DFT results

[DFT-r2SCAN] InGaZnO4 in the amorphous state, Zn atom (bonded to 4 O; 3.58 Å from the defect) at an O vacancy holding two H (charge +2; as one H on metal and a hydroxyl; the missing O was bonded to 2 Ga and 1 Zn; nearest metals Ga at 1.8 Å, Ga at 1.9 Å, Zn at 2.5 Å, Zn at 3.9 Å and Ga at 3.9 Å) (remark: not checked against measurements; a learned potential made the glass; without the cell's charged background, about 0.2 eV higher per unit of positive charge; with the core hole its sign may differ): initial-state Zn 1s binding-energy shift (relative to its element's mean in the defect-free film) = 0.18 eV, initial-state Zn 1s binding-energy shift (relative to the same atom without the defect) = 0.03 eV
[ωB97M-V//PBE0-D3(BJ)] gas-phase reaction B(nPr)3 → BH(nPr)2 + propene (remark: not checked against measurements): reaction enthalpy at 298 K = 123.6 kJ/mol, Gibbs energy of reaction at 298 K and 1 bar = 69 kJ/mol, Gibbs energy of reaction at 500 K and 1 bar = 30 kJ/mol, Gibbs energy of reaction at 700 K and 1 bar = -9 kJ/mol
[HSE06 on r2SCAN+rVV10 geometries] layered hexagonal GaN alloyed with Ca and Ta (8.33% and 4.17% of the cation sublattice, respectively), flat layers imposed, 0 GPa, Ga42Ca4Ta2N48 quasirandom supercell, single configuration (remark: not checked against measurements): energy relative to the wurtzite phase = 379.8 meV per formula unit
[binary-encounter-Bethe (BEB) theory on Hartree-Fock orbitals with an ωB97M-V threshold] gaseous InHEt, name: ethylhydridoindium (remark: not checked against measurements): electron-impact ionization rate coefficient (Maxwellian electrons, kT = 2 eV) = 8.1e-16 m³/s, electron-impact ionization rate coefficient (Maxwellian electrons, kT = 3 eV) = 4.2e-15 m³/s, electron-impact ionization rate coefficient (Maxwellian electrons, kT = 5 eV) = 2e-14 m³/s, electron-impact ionization rate coefficient (Maxwellian electrons, kT = 10 eV) = 8.4e-14 m³/s
[DLPNO-CCSD(T)/CBS//B3LYP-D4 plus ωB97M-V/SMD solvation] breaking of the Si-O bond in a cluster model of SiO2, Si(OH)3-OSi(OH)3, on reaction with HF2⁻ in the aqueous phase, 1 further explicit water, etchant at 1 mol/L, associative path (remark: this method missed its lab check; the change with temperature is unreliable; with so few waters the separated reactants lie too high, so the etchant seems too reactive): log10 of the Eyring rate per bond in s⁻¹ (80 °C, 1 mol/L of etchant) = 6.7
[DFT (LDA)] Al/F co-substituted polar orthorhombic ZrO2, Al at 3.12% of the cation sublattice and F at 1.56% of the anion sublattice, stress-free, one Zr31AlO63F SQS, monodomain, 1 = long axis, 3 = polarization direction with fluorite as the nonpolar reference (remark: not checked against measurements): piezoelectric constant e33 = -1.77 C/m², piezoelectric constant e31 = -1.39 C/m², piezoelectric constant e32 = -1.79 C/m², piezoelectric constant e15 = -0.23 C/m², piezoelectric constant e24 = 0.76 C/m²
[rev-vdW-DF2//r2SCAN+rVV10] (110) CuCl, ligand transfer Cl* + CF3COOH → CF3COO* + HCl, which hands CF3COO to a top Cu atom (originally bonded to 3 Cl), in-plane supercell area: 1.60 nm2 (remark: not checked against measurements; the whole slab distorted, so it may not be the real surface): adsorption energy before reaction (negative if bound) = -0.52 eV, reaction energy (from the separated reactants to the separated products, in the surface's lowest form found) = 0.57 eV
[DFT-PBEsol] grain boundary diffusion of Ge along the Σ5 (210)[001] symmetric tilt grain boundary in fcc Cu (remark: the same calculation in r2SCAN missed its lab check): activation energy including any defect formation (along [001]) = 0.97 eV, activation energy including any defect formation (along [1-20]) = 0.99 eV, activation energy in the easiest direction minus the bulk's = -0.91 eV, activation energy in the easiest direction minus the bulk's, plus the segregation energy = -1.32 eV
[ωB97M-V//ωB97X-D3(BJ)] gaseous SnHCl, name: chlorohydridotin: Sn 5p share of the orbital emptied by vertical ionization = 37 %, H 1s share of the orbital emptied by vertical ionization = 22 %, Sn 5s share of the orbital emptied by vertical ionization = 20 %, Cl 3p share of the orbital emptied by vertical ionization = 18 %, root-mean-square radius of the orbital emptied by vertical ionization = 1.9 Å
[B2GP-PLYP-D3(BJ)//ωB97X-D3(BJ)] gas-phase dissociative ionization e⁻ + TiMeF2 → TiMeF + F⁺ + 2 e⁻ (remark: not checked against measurements): thermochemical threshold energy at 0 K = 23.82 eV
[transition-state theory on r2SCAN+rVV10] clean TiN(100), reaction ZrCl4 → ZrCl3* + Cl*, surface cell area 1.16 nm², p = 10 Pa (remark: this method missed its lab check on sticking probabilities): Arrhenius activation energy of the reaction from the adsorbed state (250 °C) = 1.49 eV, log10 of the prefactor of the reaction from the adsorbed state in s⁻¹ (250 °C) = 13.4, log10 of the rate constant of the reaction from the adsorbed state in s⁻¹ (250 °C) = -1.0, log10 of the reverse rate constant in s⁻¹ (250 °C) = 11.5, log10 of the forward rate per site in s⁻¹, ignoring the reverse reaction (250 °C) = -1.0
[r2SCAN+rVV10] SiO2 in the amorphous state, one HF molecule, closest guest–host pair H···O at 1.76 Å, in one cell's bottleneck, bounded by a ring of 9 Si plus 9 O and centred 2.19 Å from the nearest atom of the glass without the guest (remark: not checked against measurements; a learned potential made the glass): barrier to permeation (highest point of the easiest path through the glass, relative to the free gas) = 0.06 eV, barrier to diffusion (highest point of the easiest path through the glass, relative to the lowest site) = 0.59 eV, zero-point correction to the barrier to permeation = 0.08 eV
[ωB97M-V//ωB97X-D3(BJ)] initial complex formed between SnCl2 and N2H4 in the gas phase before protolytic cleavage to Sn(NH2NH)Cl and HCl, multiplicity: singlet (remark: not checked against measurements): enthalpy at 298 K relative to the separated reactants = -102.0 kJ/mol
[PBEsol + Landauer transport] hcp-Ru asymmetric 70° (10 -6 -4 1)/(8 -6 -2 -9) grain boundary with F impurities, lowest-energy configuration found, 3.97 solute atoms/nm² (remark: the same calculation in r2SCAN missed its lab check on pure metals' clean boundaries; the solute changed the boundary's structure; a lower structure may exist): specific resistance added to the clean boundary's = 0.154 fΩ m², specific resistance = 0.916 fΩ m², mean electron reflection probability (incident from the (10 -6 -4 1) grain) = 56.4 %, mean electron reflection probability (incident from the (8 -6 -2 -9) grain) = 61.6 %, Landauer conductance per area = 0.6439 ×10¹⁵ S/m²
[DFT-r2SCAN] tetragonal ordered Ge0.25Si0.75 [P-4m2, #115], Au_{i}, ordered alloy (remark: may be far off, from a poor partition): Bader charge of the Au atom (defect charge +1) = -0.80 e, Bader charge of the Au atom (defect charge 0) = -0.69 e, Bader charge of the Au atom (defect charge -1) = -1.21 e
[DFT-HSE06] polar orthorhombic (Pca21) Hf0.5Zr0.5O2 with Mn on 3.12% of the cation sites and compensating vacancies on 1.56% of the O sites, stress-free, one quasi-random Zr16Hf15MnO63 cell (remark: not checked against measurements): calculated band gap (counting any defect levels) = 3.8 eV
[r2SCAN with HSE06 band edges] monoclinic ZrO2 [P21/c], interstitial Cr (remark: a lower state may be missing; less sure for a partly filled d or f shell; an unsure finite-size correction; the host's gap may be too narrow): transition level above valence band (+4/+3) = 1.12 eV, transition level below conduction band (+4/+3) = 4.09 eV, transition level above valence band (+3/+2) = 2.38 eV, transition level below conduction band (+3/+2) = 2.83 eV
[CCSD(T)//ωB97X-D3(BJ)] the gas-phase dissociative electron attachment e⁻ + GaMe(NH2) → GaMe + NH2⁻ (remark: not checked against measurements): thermochemical threshold energy at 0 K = 1.38 eV
[RPBE] MnP-type NiSi [Pnma], interstitial O, in the lowest form on its migration path (remark: a rival form or path lies close; not checked against measurements): lowest principal value of the elastic dipole (positive if it expands the crystal) = 11.2 eV, middle principal value of the elastic dipole (positive if it expands the crystal) = 13.8 eV, highest principal value of the elastic dipole (positive if it expands the crystal) = 14.0 eV
[DFT-PBEsol] sulfur impurity at the CSL Σ5 (210)[001] symmetric tilt boundary in fcc iridium, A = 0.83 nm² per solute (remark: only its sign in r2SCAN was checked against measurements; the fracture surfaces are metastable): Rice-Wang change in the work of separation per solute atom (negative if embrittling) (solute at its most stable site on either fracture surface) = -3.46 eV
[rev-vdW-DF2] CH3CH(CH3)NCH2/Ni(111) (remark: this method missed its lab check on binding energies): harmonic free energy of adsorption at 10 Pa (200 °C) = -0.11 eV, harmonic free energy of adsorption at 10 Pa (300 °C) = 0.17 eV, harmonic free energy of adsorption at 10 Pa (400 °C) = 0.45 eV
[DFT-r2SCAN] substitutional Al on Ru sites at the RuAl(110)/TiN(111) interface (N-terminated TiN), Ru replaced by an antisite 0.6 Å from the interface, coverage one antisite per 1.64 nm², 13 and 21 surface cells matched, relative rotation 11.3°, TiN strained 1.7% and -1.2% (remark: not checked against measurements; an idealized interface, with no sites tried inside the TiN): segregation energy from a substitutional site in bulk RuAl (negative if bound) = -1.16 eV
[rev-vdW-DF2] decomposition of adsorbed Al(CH3CH(CH2)CH3)2Br to adsorbed Al(CH3CH(CH2)CH3)Br and adsorbed CH3CH(CH2)CH3 on the Al-terminated (110) surface of γ-TiAl (remark: this method puts whole depositions too far uphill): reaction energy (each species adsorbed separately) = -0.12 eV
[DFT-r2SCAN] cubic silicon (Si) [Fd-3m, #227], K_i at the Lomer dislocation, Burgers vector 1/2⟨110⟩, line along ⟨110⟩, glide plane (001), core structure: 5/7 ring, one defect per 15.4 Å of line (remark: the crystal between the cell's cores is strongly sheared): distance from K to its nearest atom (at the core, charge +1) = 2.88 Å, Löwdin charge of K (at the core, charge +1) = 0.82 e, distance of its best site from the core's centre (charge +1) = 0.4 Å, excess Voronoi volume of its best site in the clean core (charge +1) = 8.1 %